Computed values

Compound & Space group & Functional & Formation enthalpy [eV/atom] \\
\hline
BaMgO4 & C2 & RPA@r2SCAN & -1.8 \\